First-principles data

r2SCAN predicts that AgSnInSe3 (Cmcm) has a CBM effective mass of 0.25 m_0. r2SCAN gives Pd14AuBi (#123) a unit-cell edge length a of 5.613 Å and a unit-cell parameter c of 7.917 Å. r2SCAN predicts that C incorporated on the N sublattice (site 2 of 3) in ScIn5N6 (#157) (1 of 18 replaced) has a net magnetic moment of the simulation cell (spin only) of 1 μB and a maximum site-projected spin moment of 0.370 μB. r2SCAN gives a neutral vacancy on the Pd sublattice (site 3 of 4) in Pd9Ag2Sn (#123) (supercell size: 24 atoms) an average outward movement of the atoms coordinating the defect site of -0.022 Å and a largest displacement of a host atom of 0.041 Å. PBEsol predicts that Sb substituting for Mg in MgCd2Hg2S5 (I-4m2) (1 in 5) has a substitutional energy of 3.92 eV. optPBE-vdW predicts that FeNiSnO4 (#74) has a density of states N(E) averaged over approximately EF ± 0.4 eV of 0.512 states/eV per atom, a spin polarization P close to the Fermi level of -44.10 % and a maximum site-projected spin moment of 3.403 μB. PBEsol predicts that RhPd4Ni4 (#139) has a density of states N(E) averaged over approximately EF ± 0.2 eV of 1.413 states/eV per atom, a spin polarization P close to the Fermi level of -65.37 %, a shear modulus (VRH average) of 85.50 GPa, a Young's modulus E in the Hill approximation of 226.4 GPa, a second-order elastic constant C11 of 338.3 GPa and a second-order elastic constant C12 of 126.6 GPa. PBEsol gives Sc incorporated on the Ta sublattice (site 1 of 2) in Hf3Ta2NbC6 (#156) (1 of 6 replaced) a density of states N(E) averaged over approximately EF ± 0.4 eV of 0.254 states/eV per atom.